LAK on r²SCAN geometries predicts that an O atom (bonded to 2 Ga and 1 Zn; 3.04 Å from the defect) at an O vacancy holding one H (charge -1; as H on metal; the missing O was bonded to 3 Ga; nearest metals In at 1.6 Å, Zn at 1.7 Å, In at 2.6 Å, Ga at 2.7 Å and Zn at 3.9 Å) in amorphous In-Ga-Zn-O (In:Ga:Zn = 1:2:1) (remark: such values missed their lab check; a learned potential made the glass; metals trap two of the electrons, and in HSE06 such forms are almost never as stable as charge +1) has a ¹⁷O quadrupolar coupling constant C_Q of 5.16 MHz. r²SCAN with semicore states gives an O atom (bonded to 3 In at 2.06 to 2.10 Å) in amorphous In-Ga-Zn-O (In:Ga:Zn = 5:1:3) (quenched, defect-free, sample ID 4) (remark: such values missed their lab check; a learned potential made the glass) a ¹⁷O quadrupolar coupling constant C_Q of 4.86 MHz. HSE06 on r²SCAN geometries predicts that an O atom (bonded to 3 In; 2.58 Å from the defect) at interstitial H (charge -1; as a hydroxyl; nearest metals In at 2.6 Å, In at 2.6 Å, In at 2.8 Å, In at 2.9 Å and In at 3.0 Å) in amorphous In-Ga-Zn-O (In:Ga:Zn = 10:1:1) (remark: such values missed their lab check; a learned potential made the glass; it may ionize in a larger cell; metals trap two of the electrons, and in HSE06 such forms are almost never as stable as charge +1; includes a lasting rearrangement of the glass; the sign means little, as η is near 1) has a ¹⁷O quadrupolar coupling constant C_Q of -4.37 MHz. DFT-r2SCAN predicts that an O atom (bonded to 4 In; 2.93 Å from the defect) at an O vacancy holding one H (charge -1; as H on metal; the missing O was bonded to 3 In and 1 Ga; nearest metals Ga at 1.7 Å, In at 2.4 Å, In at 2.6 Å, In at 2.9 Å and In at 3.4 Å) in amorphous In-Ga-Zn oxide (In:Ga:Zn = 3:1:1) (remark: such values missed their lab check; a learned potential made the glass; it may ionize in a larger cell; metals trap two of the electrons, and in HSE06 such forms are almost never as stable as charge +1; includes a lasting rearrangement of the glass) has a ¹⁷O quadrupolar coupling constant C_Q of 2.85 MHz and an asymmetry parameter η of the electric field gradient tensor of 0.72. DFT-r2SCAN predicts that an O atom (bonded to 1 In and 2 Ga; 3.07 Å from the defect) at an O vacancy holding two H (charge 0; as two H on metals; the missing O was bonded to 2 Ga and 1 Zn; nearest metals Ga at 1.7 Å, Ga at 1.9 Å, Zn at 2.0 Å, Zn at 3.8 Å and In at 3.9 Å) in amorphous form of InGaZnO₄ (remark: such values missed their lab check; a learned potential made the glass) has a ¹⁷O quadrupolar coupling constant C_Q of 5.72 MHz and an asymmetry parameter η of the electric field gradient tensor of 0.50. DFT-r2SCAN predicts that an O atom (bonded to 2 In and 2 Zn; 2.62 Å from the defect) at interstitial H (charge -1; as a hydroxyl; nearest metals Zn at 2.4 Å, Zn at 2.5 Å, Zn at 2.5 Å, Zn at 2.5 Å and Zn at 2.6 Å) in amorphous In-Zn oxide (In:Zn = 1:5) (remark: such values missed their lab check; a learned potential made the glass; it may ionize in a larger cell; metals trap two of the electrons, and in HSE06 such forms are almost never as stable as charge +1) has a ¹⁷O quadrupolar coupling constant C_Q of 3.48 MHz and an asymmetry parameter η of the electric field gradient tensor of 0.46. DFT-r2SCAN gives an O atom (bonded to 1 Ga and 3 Zn; 3.07 Å from the defect) at an O vacancy (charge 0; the missing O was bonded to 1 Ga and 2 Zn; nearest metals Ga at 1.5 Å, Zn at 1.6 Å, Zn at 2.6 Å, Ga at 2.9 Å and Zn at 3.7 Å) in amorphous In-Ga-Zn-O (In:Ga:Zn = 1:3:6) (remark: such values missed their lab check; a learned potential made the glass; includes a lasting rearrangement of the glass) a ¹⁷O quadrupolar coupling constant C_Q of 2.99 MHz and an asymmetry parameter η of the electric field gradient tensor of 0.60. LAK on r²SCAN geometries predicts that an O atom (bonded to 2 In, 1 Ga and 1 Zn; 3.29 Å from the defect) at an O vacancy holding one H (charge -1; as H on metal; the missing O was bonded to 2 In, 1 Ga and 1 Zn; nearest metals Ga at 1.8 Å, In at 1.9 Å, Zn at 2.6 Å, In at 3.0 Å and Ga at 3.6 Å) in amorphous In-Ga-Zn oxide (In:Ga:Zn = 1:3:2) (remark: such values missed their lab check; a learned potential made the glass; it may ionize in a larger cell; metals trap two of the electrons, and in HSE06 such forms are almost never as stable as charge +1) has a ¹⁷O quadrupolar coupling constant C_Q of -2.95 MHz. DFT-r2SCAN gives an O atom (bonded to 3 In and 1 Zn at 1.95 to 2.47 Å) in amorphous In-Zn mixed oxide with a molar In-to-Zn ratio of 5:1 (quenched, defect-free, sample ID 1) (remark: such values missed their lab check; a learned potential made the glass) a ¹⁷O quadrupolar coupling constant C_Q of -3.14 MHz and an asymmetry parameter η of the electric field gradient tensor of 0.68. LAK on r²SCAN geometries predicts that an O atom (bonded to 1 In and 2 Ga; 3.76 Å from the defect) at interstitial H (charge -1; as a hydroxyl; nearest metals Zn at 2.5 Å, In at 2.7 Å, Zn at 2.7 Å, In at 3.0 Å and Ga at 3.1 Å) in amorphous In-Ga-Zn-O (In:Ga:Zn = 2:2:1) (remark: such values missed their lab check; a learned potential made the glass; metals trap two of the electrons, and in HSE06 such forms are almost never as stable as charge +1) has a ¹⁷O quadrupolar coupling constant C_Q of 4.69 MHz. DFT-r2SCAN gives an O atom (bonded to 3 In at 2.04 to 2.11 Å) in amorphous In-Ga-Zn oxide (In:Ga:Zn = 4:1:1) (defect-free, quenched sample 2) (remark: such values missed their lab check; a learned potential made the glass) a ¹⁷O quadrupolar coupling constant C_Q of 4.41 MHz and an asymmetry parameter η of the electric field gradient tensor of 0.61. LAK on r²SCAN geometries gives an O atom (bonded to 2 In and 2 Zn; 2.71 Å from the defect) at interstitial H (charge -1; as a hydroxyl; nearest metals In at 2.6 Å, Zn at 2.7 Å, In at 2.8 Å, Zn at 2.8 Å and Zn at 2.9 Å) in amorphous In-Zn mixed oxide with a molar In-to-Zn ratio of 1:2 (remark: such values missed their lab check; a learned potential made the glass; metals trap two of the electrons, and in HSE06 such forms are almost never as stable as charge +1; includes a lasting rearrangement of the glass) a ¹⁷O quadrupolar coupling constant C_Q of 1.53 MHz. LAK on r²SCAN geometries predicts that an O atom (bonded to 1 In and 2 Zn; to 1 In and 3 Zn without the defect; 1.64 Å from the defect) at interstitial H (charge +1; as a hydroxyl; nearest metals Zn at 2.4 Å, Zn at 2.4 Å, Zn at 2.5 Å, Zn at 2.7 Å and Zn at 2.8 Å) in amorphous In-Ga-Zn-O (In:Ga:Zn = 1:1:4) (remark: such values missed their lab check; a learned potential made the glass; the sign means little, as η is near 1) has a ¹⁷O quadrupolar coupling constant C_Q of -3.89 MHz. DFT-r2SCAN predicts that an O atom (bonded to 3 Ga; 3.60 Å from the defect) at an O vacancy (charge +2; the missing O was bonded to 3 Ga; nearest metals Ga at 2.4 Å, Ga at 2.4 Å, Ga at 3.0 Å, Ga at 3.2 Å and Ga at 3.5 Å) in amorphous form of Ga₂O₃ (remark: such values missed their lab check; a learned potential made the glass; includes a lasting rearrangement of the glass) has a ¹⁷O quadrupolar coupling constant C_Q of 5.97 MHz and an asymmetry parameter η of the electric field gradient tensor of 0.41. HSE06 on r²SCAN geometries predicts that an O atom (bonded to 4 In; 3.28 Å from the defect) at an O vacancy (charge 0; the missing O was bonded to 4 In; nearest metals In at 1.6 Å, In at 1.8 Å, In at 2.2 Å, In at 2.5 Å and In at 3.6 Å) in amorphous form of In₂O₃ (remark: such values missed their lab check; a learned potential made the glass) has a ¹⁷O quadrupolar coupling constant C_Q of 3.61 MHz. HSE06 on r²SCAN geometries gives an O atom (bonded to 3 Ga; to 3 Ga and 1 Zn without the defect; 3.98 Å from the defect) at an O vacancy holding one H (charge -1; as H on metal; the missing O was bonded to 3 Ga; nearest metals Ga at 1.8 Å, Ga at 2.0 Å, Ga at 2.3 Å, In at 2.8 Å and Ga at 2.9 Å) in amorphous In-Ga-Zn-O (In:Ga:Zn = 1:4:1) (remark: such values missed their lab check; a learned potential made the glass; metals trap two of the electrons, and in HSE06 such forms are almost never as stable as charge +1; includes a lasting rearrangement of the glass) a ¹⁷O quadrupolar coupling constant C_Q of 3.36 MHz. LAK on r²SCAN geometries predicts that an O atom (bonded to 2 Ga and 1 Zn at 1.80 to 2.02 Å) in amorphous Ga-Zn mixed oxide with a molar Ga-to-Zn ratio of 2:1 (quenched, defect-free, sample ID 1) (remark: such values missed their lab check; a learned potential made the glass) has a ¹⁷O quadrupolar coupling constant C_Q of 4.65 MHz. DFT-r2SCAN gives an O atom (bonded to 1 In and 2 Ga; to 2 In and 1 Ga without the defect; 3.49 Å from the defect) at interstitial H (charge -1; as H on metal; nearest metals Ga at 1.5 Å, In at 1.9 Å, In at 3.1 Å, Ga at 3.2 Å and Ga at 3.2 Å) in amorphous In-Ga oxide (In:Ga = 1:1) (remark: such values missed their lab check; a learned potential made the glass; usually not the lowest form at this charge) a ¹⁷O quadrupolar coupling constant C_Q of 5.18 MHz and an asymmetry parameter η of the electric field gradient tensor of 0.15. HSE06 on r²SCAN geometries gives an O atom (bonded to 1 Ga and 3 Zn; 3.66 Å from the defect) at interstitial H (charge +1; as a hydroxyl; nearest metals Zn at 2.5 Å, Zn at 2.5 Å, Zn at 2.5 Å, Zn at 2.9 Å and Ga at 2.9 Å) in amorphous Ga-Zn mixed oxide with a molar Ga-to-Zn ratio of 1:2 (remark: such values missed their lab check; a learned potential made the glass) a ¹⁷O quadrupolar coupling constant C_Q of 1.89 MHz. DFT-r2SCAN predicts that an O atom (bonded to 1 In and 3 Zn; to 2 In and 2 Zn without the defect; 3.14 Å from the defect) at an O vacancy holding one H (charge -1; as H on metal; the missing O was bonded to 2 In and 2 Zn; nearest metals In at 1.6 Å, In at 1.9 Å, In at 2.5 Å, Zn at 2.5 Å and Zn at 2.8 Å) in amorphous In-Ga-Zn-O (In:Ga:Zn = 5:1:6) (remark: such values missed their lab check; a learned potential made the glass; it may ionize in a larger cell; metals trap two of the electrons, and in HSE06 such forms are almost never as stable as charge +1; includes a lasting rearrangement of the glass) has a ¹⁷O quadrupolar coupling constant C_Q of -1.72 MHz and an asymmetry parameter η of the electric field gradient tensor of 0.69. HSE06 on r²SCAN geometries predicts that an O atom (bonded to 3 In and 1 Ga at 1.90 to 2.30 Å) in amorphous In-Ga-Zn-O (In:Ga:Zn = 2:3:1) (quenched, defect-free, sample ID 2) (remark: such values missed their lab check; a learned potential made the glass) has a ¹⁷O quadrupolar coupling constant C_Q of -2.42 MHz. HSE06 on r²SCAN geometries gives an O atom (bonded to 4 Ga; to 3 Ga without the defect; 3.47 Å from the defect) at an O vacancy holding one H (charge -1; as H on metal; the missing O was bonded to 3 Ga; nearest metals Ga at 1.5 Å, Ga at 1.7 Å, Ga at 2.1 Å, Ga at 3.2 Å and Ga at 3.4 Å) in amorphous Ga-Zn oxide (Ga:Zn = 5:1) (remark: such values missed their lab check; a learned potential made the glass; metals trap two of the electrons, and in HSE06 such forms are almost never as stable as charge +1) a ¹⁷O quadrupolar coupling constant C_Q of -2.96 MHz. LAK on r²SCAN geometries predicts that an O atom (bonded to 2 In and 2 Ga at 1.98 to 2.40 Å) in amorphous In-Ga-Zn-O (In:Ga:Zn = 4:2:3) (quenched, defect-free, sample ID 3) (remark: such values missed their lab check; a learned potential made the glass) has a ¹⁷O quadrupolar coupling constant C_Q of -2.34 MHz. HSE06 on r²SCAN geometries predicts that an O atom (bonded to 1 In and 3 Zn; 3.09 Å from the defect) at an O vacancy holding one H (charge -1; as H on metal; the missing O was bonded to 1 In and 3 Zn; nearest metals In at 1.4 Å, Zn at 1.8 Å, Zn at 2.1 Å, Zn at 2.7 Å and Zn at 3.3 Å) in amorphous In-Zn oxide (In:Zn = 1:3) (remark: such values missed their lab check; a learned potential made the glass; it may ionize in a larger cell; metals trap two of the electrons, and in HSE06 such forms are almost never as stable as charge +1) has a ¹⁷O quadrupolar coupling constant C_Q of -2.81 MHz.